First-principles data

## A-type lanthanum(III) oxide, Mn on the La site (Mn_La), charge +2, spin 1, about C3v symmetry, nucleus: La with 7 O at 2.32 to 2.85 Å, 3.43 Å from the atom with the most spin, mean of 3 alike
PBEsol on HSE06 geometries results
remark: hardly checked against measurements for such a metal; the isotropic part lacks core polarization
¹³⁹La Fermi contact hyperfine coupling: 22.6 MHz
lanthanum-139 axial hyperfine parameter b (with A∥ = a + 2b): 3.31 MHz